First-principles data

1. Au₃Pd₄Hf₂ (space group C2/m, No. 12): DFT-r2SCAN average QTAIM charge of Hf 1.88 e, average QTAIM charge of Pd -0.46 e, average QTAIM charge of Au -0.64 e